DFT results

Compound & Space group & System & Theory & Remark & Result \\
\hline
LuSi & Cmcm & r2SCAN structure, axes c < a < b & PBEsol & - & average Fermi velocity 5.45 ×10⁵ m/s \\
zinc-blende gallium monophosphide & - & V_P, charge-state-specific ground-state geometry & DD-r2SCAN & not checked against measurements & trap level Et − Ev (-/+) 1.16 eV; pressure coefficient of the (+1/-1) charge transition level with respect to the valence band edge -43 meV/GPa; d[EC − ε(+1/-1)]/dP 25 meV/GPa \\
wurtzite gallium mononitride & - & Ti_i, charge +1, spin 3/2, about C3v symmetry, nucleus: Ga with 4 N at 1.95 to 1.96 Å, 3.8 Å from the atom with the most spin, mean of 3 alike & DD-PBE0 on HSE06 geometries & the ground state is unsure; the isotropic part lacks core polarization & ⁶⁹Ga isotropic hyperfine coupling 20.0 MHz; anisotropic part (A∥ − a_iso)/2 of the ⁶⁹Ga hyperfine interaction 0.69 MHz \\
gaseous Ru(CH2CHCHCH2)(CO)3 & - & - & PBE0-D3(BJ) & - & shortest bond length from the central Ru to a ligand C atom 1.912 Å; largest central-atom-to-ligand Ru-C bond distance 2.201 Å; IAO partial charge of the central Ru atom 0.65 e; Bader partial charge on the central ruthenium atom 0.78 e \\
gaseous IrO2F2 & - & name: difluorodioxoiridium & ωB97M-V//ωB97X-D3(BJ) & - & weight of Ir-centered 5d orbitals in the relaxed anion's excess-electron orbital 67 %; weight of F-centered 2p orbitals in the relaxed anion's excess-electron orbital 32 %; rms radius of the anion orbital holding the extra electron after geometry relaxation 1.4 Å \\
RuCp2 adsorbed on Al-terminated RuAl(100) precovered with 22.3 Ru per nm² & - & 1.61 nm² surface supercell & RPBE//rev-vdW-DF2 & the same calculation in rev-vdW-DF2 missed its lab check on clean surfaces; it may split as it lands; the search may have missed a lower arrangement of the layer & adsorption energy, with more negative values meaning stronger binding -3.14 eV \\
an isolated pair of neutral Ge and Nb atoms & - & lowest electronic state found, head-on collision, by centre-of-mass energy & scalar-relativistic MP2 & not checked against measurements & distance of closest approach at 1000 eV 0.615 Å; distance of closest approach at 3000 eV 0.4385 Å \\
missing O atom with H added, near the boundary of amorphous SiO2 on amorphous InGaZnO4 (model 2) & - & 1.7 Å into the a-SiO2 from interface 1 & r2SCAN & one site in one model; one charge is only metastable; the passivant doesn't stay bonded at the defect; includes a wider rearrangement of the stack; an unsure charge correction; its depth differs with its charge; the same calculation in HSE06 missed its lab check & defect level (+3/-1) above EV of a-InGaZnO4 1.70 eV \\
W(110)/m-HfO2(010)/W(110) MIM structure with 5.6 added oxygen atoms per nm² & - & O atom (bonded to 1 Al at 1.87 Å, 2 Hf at 2.06 to 2.15 Å and 1 W at 2.59 Å; bonded to the added Al; 1.7 Å into the monoclinic HfO2(010) from the electrode's outer plane) at Al on W's site (in the electrode's outer plane) in a stack & r2SCAN ΔSCF & atoms' shifts narrowly missed their lab check; one small model of the interface & O 1s BE shift vs. the same atom without the defect 0.00 eV \\
alpha-quartz silicon(IV) oxide & P3_221, trigonal & nearest-neighbor H_i–Sn_Si pair, charge +1, atom: Sn with 4 O at 1.89 to 2.09 Å, part of the defect & r2SCAN ΔSCF & such values missed their lab check, which had only other elements & Sn 3d binding energy minus that of tin substituting for silicon in charge state 0 1.61 eV; initial-state term of ΔEB(Sn 3d) (reference: Sn on the Si site, defect charge 0) 1.68 eV; final-state screening term in ΔEB(Sn 3d) relative to Sn_Si(q = 0) -0.07 eV \\
an extra Rh atom in amorphous Ta2N & - & relaxed from the largest voids, mean over sites & PBEsol on r2SCAN geometries & the same calculation in r2SCAN missed its lab check; a learned potential made the glass; other atoms move most in some hops; single hops understate the barrier to diffusion & lowest barrier for a single hop 1.71 eV; E_sol at the saddle point of the easiest hop, referenced to bulk Rh 0.90 eV \\
gaseous GeMe3(NSi2H6) & - & name: (disilylamino)trimethylgermane & PBE0-D3(BJ)//ωB97X-D3(BJ) & not checked against measurements & ionisation energy (vertical) 8.67 eV; adiabatic ionisation potential (AIP) 8.26 eV \\
reaction Ni(acac)* → Ni* + acac* on Al/Ni-terminated NiAl(110) precovered with 12.8 Al per nm² & - & 0.94 nm² cell, acac: acetylacetonate & optB88-vdW//rev-vdW-DF2 & the same calculation in rev-vdW-DF2 missed its lab check on clean surfaces' barriers; an adsorbed state may be short-lived & activation energy from the adsorbed reactant 0.11 eV \\
subsurface interstitial F under the Al-terminated θ-CuAl2(001) surface & - & the most weakly bound atom of an adsorbed layer of 5.5 F atoms/nm² (4 per cell), with the others left on the surface, most stable site 2.15 to 5 Å deep & rev-vdW-DF2 & this method missed its lab check on pure metals & energy with respect to surface-adsorbed F 1.40 eV \\
HfZrO4 & P-1 & interstitial W, an ordered alloy & r2SCAN with HSE06 band edges & a lower state may be missing; spin-orbit coupling matters here, and is left out; less sure for a partly filled d or f shell; an unsure finite-size correction; the host's gap may be too narrow & trap level Et − Ev (5+/6+) 1.04 eV; trap depth Ec − Et (5+/6+) 4.34 eV; trap level Et − Ev (4+/5+) 1.81 eV; trap depth Ec − Et (4+/5+) 3.57 eV; trap level Et − Ev (3+/4+) 2.29 eV; trap depth Ec − Et (3+/4+) 3.09 eV \\
gaseous GaCl2(NH2) & - & name: amidodichlorogallium & r2SCAN-D4//ωB97X-D3(BJ) & not checked against measurements & adiabatic ionisation potential (AIP) 9.64 eV; adiabatic EA 1.25 eV; anion vertical detachment energy 2.74 eV \\
dissociation of SiH4* into SiH3* and H* on the Si-terminated C54 TiSi2(111) surface precovered with 17.6 Ti atoms/nm² & - & 1.36 nm² surface supercell & harmonic transition-state theory on rev-vdW-DF2 & this method missed its lab check on clean surfaces' barriers; the program warned about an electronic state; an adsorbed state may be short-lived; the saddle is mainly another motion than the bond's breaking & log10 of the backward rate constant in site⁻¹ s⁻¹ at 300 °C and unit coverages -8.8 \\
dissociative attachment process e + MoH2 → H + MoH⁻ in the gas phase & - & - & B2GP-PLYP-D3(BJ)//ωB97X-D3(BJ) & not checked against measurements; a ground state's spin is unsure; spin-contaminated & Eth (thermochemical, 0 K) 1.93 eV \\
a-TiO2 slab with 4.1 surface OH per nm² & - & reaction C4H12NOSi* + H2O → C4H13NOSi + OH* at a full inhibitor layer of bis(dimethylamino)dimethylsilane (bound by SiMe2(NMe2)2 + H* → SiC4H12N* + C2H7N; 2.0 per nm²), 1.46 nm² surface unit cell & rev-vdW-DF2//r2SCAN+rVV10 & r2SCAN+rVV10 missed its lab check on layers' densities and losses; one patch of a glass that a learned potential made & E(adsorbed products) − E(separated reactants) -0.38 eV; reaction energy including product desorption, relative to the separated reactants 0.96 eV; by-product desorption energy 1.34 eV \\
the gas-phase dissociative ionization e⁻ + AlMe2(nPr) → AlMe(nPr) + CH3⁺ + 2 e⁻ & - & - & PBE0-D3(BJ)//ωB97X-D3(BJ) & not checked against measurements & Eth (thermochemical, 0 K) 13.38 eV \\
clean TiN(100) surface & - & reaction [C4H10O3P]* + Ru(tmm)(CO)3 → [C4H10O3P]Ru(tmm)(CO)2* + CO (Ru(tmm)(CO)3 = tricarbonyl(trimethylenemethane)ruthenium) at a full inhibitor layer of butylphosphonic acid (bound by BuPO3H2 → PC4H10O3* + ½ H2; 5.6 per nm²), 1.78 nm² supercell, gas pressure 10 Pa & transition-state theory on rev-vdW-DF2//r2SCAN+rVV10 & not checked against measurements; from a constrained structure, not a true saddle; with estimated vibrations & log10 of the reactive sticking coefficient at 250 °C -94.8 \\
Ta2O5 in the amorphous state & - & one H2O molecule & r2SCAN on r2SCAN+rVV10 geometries & not checked against measurements; a learned potential made the glass; for the intact gas, which may also react with the glass & median lowest-site insertion energy E_ins (5 cells, free-gas reference, negative = bound) -0.82 eV \\
hydroxylated m-ZrO2(-111) surface (4.5 bridging OH/nm²) & - & reaction [C5H7O2]* + Ru(EtCp)2 → EtCp* + [C5H7O2]Ru(EtCp)* (Ru(EtCp)2 = bis(ethylcyclopentadienyl)ruthenium) at a full inhibitor layer of acetylacetone (enol) (bound by Hacac + OH* → C5H7O2* + H2O; 3.0 per nm²), 1.33 nm² supercell, gas pressure 10 Pa & transition-state theory on rev-vdW-DF2//r2SCAN+rVV10 & not checked against measurements; from a constrained structure, not a true saddle; the final products' energy is unknown; with estimated vibrations & log10 of the net rate per site in s⁻¹ at 150 °C, ignoring competing reactions -68.2; log10 of the net rate per site in s⁻¹ at 250 °C, ignoring competing reactions -55.5; log10 of the net rate per site in s⁻¹ at 350 °C, ignoring competing reactions -46.9 \\
gas-phase dissociative electron attachment e⁻ + Si(OH)(OtBu)3 → Si(OtBu)3⁻ + OH & - & - & r2SCAN-D4//ωB97X-D3(BJ) & not checked against measurements & Eth (thermochemical, 0 K) 4.56 eV \\
amorphous mixed oxide of indium, gallium and zinc in the atomic proportions 2:1:3 & - & O atom (of a hydroxyl; neighbours Zn at 1.98 Å (which has 4 O), In at 2.16 Å (5 O), Zn at 2.33 Å (4 O); H at 1.014 Å; 1.01 Å from the defect) at an O vacancy holding two H (charge +2; as one H on metal and a hydroxyl; the missing O was bonded to 1 In and 2 Zn; nearest metals Zn at 1.9 Å, In at 2.2 Å, Zn at 2.4 Å, In at 3.1 Å and Zn at 3.6 Å) & r2SCAN & not checked against measurements; a learned potential made the glass; without the cell's charged background, about 0.2 eV higher per unit of positive charge; with the core hole its sign may differ & initial-state O 1s core-level binding energy shift relative to the O average in the defect-free film 0.63 eV; defect-induced initial-state shift in the O 1s binding energy of the same atom 1.24 eV \\
amorphous mixed oxide of indium, gallium and zinc in the atomic proportions 2:2:1 & - & O atom (bonded to 2 In, 1 Ga and 2 Zn at 1.97 to 2.60 Å), undefected host, quenched structure no. 3 & HSE06 on r2SCAN geometries & such values missed their lab check; a learned potential made the glass & C_Q(¹⁷O) -2.48 MHz \\
process NH3 + SiH2(SiH3)2 → SiH2(NH2)(SiH3) + SiH4 in the aqueous phase & - & 1 M undissociated species in pure water, implicit solvent only & PBE0-D3(BJ)/SMD//B3LYP-D4 & checked against only a few measurements & ΔrG(25 °C) -15.9 kJ/mol \\
amorphous mixed oxide of indium, gallium and zinc in the atomic proportions 5:1:6 & - & O atom (bonded to 1 Ga and 2 Zn; to 2 In, 1 Ga and 1 Zn without the defect; 2.79 Å from the defect) at an O vacancy (charge +2; the missing O was bonded to 1 In, 1 Ga and 1 Zn; nearest metals Zn at 2.4 Å, Ga at 2.7 Å, In at 2.8 Å, Zn at 3.2 Å and Zn at 3.3 Å) & r2SCAN & such values missed their lab check; a learned potential made the glass & C_Q(¹⁷O) 4.07 MHz; electric-field-gradient (EFG) asymmetry η 0.70 \\
4H-carborundum & - & Cl_C, 4H host, defect with net charge +3 on the hexagonal carbon lattice site & r2SCAN + T-matrix & not checked against measurements; the defect's scattering is probably a little low; a weak resonance can come from the cell's size & phonon frequency at the scattering resonance 6.7 THz \\
adsorbate-free β-Si3N4(0001) & - & adsorbed atomic O, adsorption density 0.67 nm⁻² & r2SCAN on r2SCAN+rVV10 geometries & the surface is metastable, as it has a lower form; a bond of the surface opens & E_vac(with adsorbate) − E_vac(without adsorbate) -0.05 eV \\
Si-terminated NbSi2(10-12) slab with Ru substituted at one Si site 4.1 Å below the surface & - & - & rev-vdW-DF2 & this method missed its lab check on pure metals & substitutional formation energy E_form (Ru supplied by solid ruthenium, Si removed to solid silicon) 1.87 eV \\
exit-channel complex of the gas-phase IrCl3 + AlH3 → IrHCl2 + AlH2Cl ligand exchange & - & spin multiplicity 3 & ωB97X-D3(BJ) & - & scissile Ir–Cl bond distance 4.01 Å; Mayer bond order (MBO) of the Ir–Cl bond cleaved during the reaction 0.00; scissile Al–H bond distance 3.67 Å; Mayer bond order (MBO) of the Al–H bond cleaved during the reaction 0.00; r(Ir–H) for the bond made in the reaction 1.57 Å; Mayer bond index of the Ir-H bond that the reaction creates 0.94 \\